{"formula": "cubic copper nickel phosphide CuNiP", "sg": "F-43m", "xc": "r²SCAN", "length of lattice vector a [Å]": 5.316, "D_calc [g/cm^3]": 6.773, "mean nearest-neighbour (NN) spacing [Å]": 2.302}
{"formula": "tetragonal hafnium copper silicide HfCuSi₂", "sg": "P4/nmm", "case": "+2.4% (001) biaxial strain", "xc": "r²SCAN", "length of lattice vector a [Å]": 3.751, "lattice parameter c [Å]": 8.765, "D_calc [g/cm^3]": 8.031, "mean nearest-neighbour (NN) spacing [Å]": 2.556, "shortest Hf–neighbor distance in the first coordination shell [Å]": 2.773, "longest Hf–neighbour distance in the first coordination sphere [Å]": 2.974, "measured": "unstrained HfCuSi2 (AsCuSiZr type, P4/nmm): a = 3.732, c = 8.99 Å (X-ray diffraction)"}
{"formula": "orthorhombic Hg₂Be₂STe₃", "sg": "Pmm2", "xc": "HSE06", "length of lattice vector a [Å]": 4.102, "unit-cell edge length b [Å]": 4.167, "lattice parameter c [Å]": 12.17, "D_calc [g/cm^3]": 6.660, "mean nearest-neighbour (NN) spacing [Å]": 2.512}
{"formula": "ScGaAlN3", "sg": "Imm2", "xc": "PBEsol", "length of lattice vector a [Å]": 2.999, "unit-cell edge length b [Å]": 4.336, "lattice parameter c [Å]": 8.945, "D_calc [g/cm^3]": 5.244, "mean nearest-neighbour (NN) spacing [Å]": 2.068, "shortest N–neighbor distance in the first coordination shell [Å]": 2.033}
{"formula": "trigonal titanium tantalum niobium carbide TiTaNbC₃", "sg": "P-3m1", "xc": "r²SCAN", "length of lattice vector a [Å]": 3.133, "lattice parameter c [Å]": 15.32, "D_calc [g/cm^3]": 9.123, "mean nearest-neighbour (NN) spacing [Å]": 2.204}
{"formula": "rhombohedral AlSiS", "sg": "R-3m", "case": "-0.75% (0001) biaxial strain", "xc": "r2SCAN+D3(BJ)", "length of lattice vector a [Å]": 3.661, "lattice parameter c [Å]": 32.61, "D_calc [g/cm^3]": 2.294, "mean nearest-neighbour (NN) spacing [Å]": 2.313, "shortest Al–neighbor distance in the first coordination shell [Å]": 2.326, "longest Al–neighbour distance in the first coordination sphere [Å]": 2.419}
{"formula": "tetragonal RhPt₂Sn intermetallic", "sg": "P4/mmm", "case": "-1.2% uniaxial deformation along [110]", "xc": "r²SCAN", "length of lattice vector a [Å]": 3.931, "lattice parameter c [Å]": 4.081, "D_calc [g/cm^3]": 16.11, "mean nearest-neighbour (NN) spacing [Å]": 2.760, "shortest Pt–neighbor distance in the first coordination shell [Å]": 2.760, "longest Pt–neighbour distance in the first coordination sphere [Å]": 2.833}
{"formula": "tetragonal Cd₂GeSiAs₄", "sg": "I-4", "xc": "HSE06", "length of lattice vector a [Å]": 5.952, "lattice parameter c [Å]": 11.14, "D_calc [g/cm^3]": 5.263, "mean nearest-neighbour (NN) spacing [Å]": 2.448, "shortest Cd–neighbor distance in the first coordination shell [Å]": 2.649, "longest Cd–neighbour distance in the first coordination sphere [Å]": 2.654}